Calculated properties

- Mg2Al2S3Te2 (P-3m1), at 3 GPa: rVV10 lowest zone-centre optic mode frequency (negative when imaginary) 37.50 1/cm